Compound  Space group  Theory  Magnetic moment per atom [μB per atom]
LiInSe2  R-3m  r2SCAN meta-GGA  0.00
orthorhombic LiSrBi  Pnma  r2SCAN+rVV10  0.00
orthorhombic SrAuIn  Pnma  r2SCAN+rVV10  0.00
rhombohedral Ca2ZrTiO6  R3  r2SCAN meta-GGA  0.00
cubic Ag3NbS4  P-43m  r2SCAN meta-GGA  0.00
orthorhombic Cs2Zn3S4  C222  r2SCAN+rVV10  0.00
tetragonal CuGa  P4/mmm  r2SCAN meta-GGA  0.00
double perovskite Sr2AlTaO6  Fm-3m  r2SCAN meta-GGA  0.00